Computed values

single Al adatom at an Ti-substituted A-type step of Al(111), with every second edge atom replaced by Ti
functional: PBEsol
remark: the added element's arrangement is assumed
first-neighbor distance to Al at the foot of the step: 2.65 angstrom
Bader charge at the step's foot: -0.13 e
absolute Hirshfeld spin moment at the foot of the step: 0.00 μB